The reaction Hf-N-H* + SiH2Cl2 → Hf-N-SiH2Cl* + HCl (next cycle's ligand exchange; following N-H* + HfCl4 → N-HfCl3* + HCl and then N-HfCl3* + NH3 → N-HfCl2(NH2)* + HCl and then N-HfCl2(NH2)* + NH3 → N-HfCl(NH2)2* + HCl and then N-HfCl(NH2)2* + NH3 → N-Hf(NH2)3* + HCl; the grafted Hf is bonded to one N and two NH2 of the surface) on β-Si$_3$N$_4$(0001) surface with 6.0 NH$_2$/nm² and 6.0 NH/nm² (in-plane supercell area 1.50 nm²) was studied in r2SCAN+rVV10 (remark: not checked against measurements), where its adsorption energy prior to reaction, negative for binding equals -1.79 eV and its energy of the separated products relative to the separated reactants, at the best site found equals -0.39 eV. calcium-doped tetragonal ZrO$_2$ (space group P42/nmc) with Ca on 6.25% of its cation sites and compensating vacancies on 3.12% of its O sites (film constrained in plane to the (111) net of the polar phase, biaxially strained by -2%, own lowest-energy orientation, alloy modeled by one Zr$_{30}$Ca$_2$O$_{62}$ SQS) was studied in r2SCAN meta-GGA (remark: not checked against measurements; the tetragonal cell is distorted, and is tetragonal only on average), where its shortest cell edge in the pseudocubic setting equals 5.117 Å, its pseudocubic lattice parameter b$_{pc}$, with a$_{pc}$ ≤ b$_{pc}$ ≤ c$_{pc}$ equals 5.129 Å and its longest pseudocubic lattice parameter equals 5.160 Å. Within RPBE, B diffusion along the Σ3 (112)[1-10] symmetric tilt grain boundary in bcc W (remark: the same calculation in r2SCAN missed its lab check) is found to have an energy of interstitial B above the most favourable B configuration there of 0.00 eV. an isolated pair of neutral Ni and Ge atoms (lowest electronic state found) was studied in scalar-relativistic r2SCAN, where its excitation energy from the lowest to the next electron configuration found at 0.25 Å equals 0.21 eV, its excitation energy from the lowest to the next electron configuration found at 0.3 Å equals 0.21 eV, its excitation energy from the lowest to the next electron configuration found at 0.35 Å equals 0.66 eV, its excitation energy from the lowest to the next electron configuration found at 0.4 Å equals 0.09 eV, its excitation energy from the lowest to the next electron configuration found at 0.45 Å equals 0.13 eV and its excitation energy from the lowest to the next electron configuration found at 0.5 Å equals 0.45 eV. Within LAK, anti-Th3P4-type La$_4$Sb$_3$ (at the r2SCAN equilibrium geometry) (remark: without dispersion, so weakly bound layers or chains may lie too far apart) is found to have an average Fermi velocity of 2.34 ×10⁵ m/s. Within DD-RSH-CAM, Ga on Hf's site in HfZrO4 (Cmmm) (remark: the carriers may be the host's own; a charge may not be stable; this method missed its lab check) is found to have a trap level E$_t$ − E$_v$ (−1/−3) of 6.04 eV and a trap depth E$_c$ − E$_t$ (−1/−3) of 0.41 eV. Within DD-PBE0, a single Cl-for-O substitution in an amorphous oxide with cation composition In:Ga:Zn = 1:3:2 (host O site with Ga/Zn/Ga/Zn neighbours originally at 1.84/1.98/2.01/2.16 Å, E$_F$ at CB minimum, w.r.t. ½Cl$_2$ and ½O$_2$) (remark: a learned potential made the glass; not checked against measurements; one site in one model; a lower form of another sort isn't counted) is found to have a ΔE$_f$ (charge +1) of 3.58 eV. Within r2SCAN meta-GGA, Σ3 [1$\bar{1}$0] asymmetric tilt grain boundary with (331)/(5 5 11) boundary planes in fcc Ir (remark: not checked against measurements) is found to have a separation energy of 5.19 J/m². Within rev-vdW-DF2, Al(CH$_3$CH(CH$_2$)CH$_3$)3* + Ti(CH$_3$)Cl$_3$* → Al(CH$_3$CH(CH$_2$)CH$_3$)3Cl* + Ti(CH$_3$)Cl$_2$* on the Al-terminated γ-TiAl(110) surface (remark: the saddle is only one stage's, and another may be higher; DFT didn't follow the whole path) is found to have a stretched Ti-Cl bond length in the TS geometry (bond breaking) of 3.91 Å, an Al···Cl distance in the TS geometry (bond making) of 2.49 Å, a magnitude of the TS imaginary frequency with the slab atoms held fixed of 18 cm⁻¹, a net charge on the adsorbate at the saddle point (Bader partitioning) of -1.90 e and a ZPE correction to the forward barrier of -0.06 eV. Within LAK, the scandium rhodium carbide ScRh$_3$C (Pm$\bar{3}$m) (at the r2SCAN equilibrium geometry) (remark: its Fermi surface is small, so slight doping could change this greatly) is found to have a G/A (ballistic) across (001) of 0.0464 ×10¹⁵ S/m², a G/A (ballistic) across (110) of 0.0420 ×10¹⁵ S/m² and a G/A (ballistic) across (111) of 0.0421 ×10¹⁵ S/m². Within DD-PBE0 on HSE06 geometries, a silicon–carbon divacancy (V$_{\mathrm{Si}}$–V$_{\mathrm{C}}$) in 3C-SiC (F$\bar{4}$3m) (3C polytype, charge +1, spin 3/2, about C3v symmetry, nucleus: Si with 3 C at 1.86 to 1.87 Å, 3.78 Å from the atom with the most spin, mean of 3 alike) (remark: a state with opposed spins is lower; not HSE06's ground state) is found to have a net spin within the atom's Voronoi cell of 0.011 electrons. Within r2SCAN+rVV10, magnesium- and silicon-codoped wurtzite GaN, with 12.5% and 12.5% of cation sites occupied, respectively (fully relaxed Ga$_{36}$Mg$_6$Si$_6$N$_{48}$ supercell, one special quasi-random structure) (remark: not checked against measurements) is found to have an electromechanical coupling factor kt² of 2.2 %.